DFT results

Compound; Space group; Case; Theory; Remark; Result
CuFeIrZn; F-43m, #216; -; PET-OMat-S (machine-learned potential); -; volume 13 Å³ per atom
Cs3Na2Cl3IBr; I-4m2; -; HSE06; -; "density 2.968 g/cm³; mean distance to the nearest neighbour 3.026 Å; lattice constant a 5.508 Å; lattice constant c 27.95 Å; mean distance from the Na site to its first shell of neighbours 2.611 Å"
MnNPb2Sb; P4/mmm, #123; -; PET-OMat-S (machine-learned potential); not the ground state; "shear modulus (Hill average) 20.38 GPa; Young's modulus (Hill average) 54.25 GPa; elastic constant C11 80.25 GPa; elastic constant C12 18.32 GPa; elastic constant C13 43.67 GPa; elastic constant C33 148.7 GPa"
W3Au; Pm-3n; -; PBEsol; -; volume 16 Å³ per atom
Cr6Zr7; R-3m, #166; -; vdW-DF2; -; density of states within about 0.4 eV of the Fermi level 1.208 states/eV per atom
Zr4N2O5; I4cm; +2% biaxial strain in the (110) plane, other dimensions held; HSE06; -; calculated band gap 3.6 eV
Cu4MgMnZn2; P4/mmm, #123; biaxial ε∥ = +1.5%, (100) plane; r2SCAN; -; "density of states within about 0.4 eV of the Fermi level 0.300 states/eV per atom; largest spin moment on one atom 3.964 μB"
Bi4S2Se; R-3m, #166; -; r2SCAN+rVV10; -; density of states within about 0.2 eV of the Fermi level 0.140 states/eV per atom